Simulation summary

| Formula | Case | Functional | Remark | Core-level Ga 2p binding-energy shift (relative to its element's mean in the defect-free film) [eV] |
|---|---|---|---|---|
| amorphous InGaZnO4 | Ga atom (neighbours O at 1.88, 1.89, 2.08 and 2.22 Å; H at 1.54 Å; nearest metal Zn at 2.90 Å; 1.54 Å from the defect) at interstitial H (charge -1; as H on metal; nearest metals Ga at 1.5 Å, Zn at 2.3 Å, Ga at 2.5 Å, Ga at 2.9 Å and Zn at 3.0 Å) | LAK ΔSCF on r²SCAN geometries | not checked against measurements; a learned potential made the glass; the structure isn't a minimum in HSE06; usually not the lowest form at this charge; without the cell's charged background, about 0.2 eV higher per unit of positive charge | -0.20 |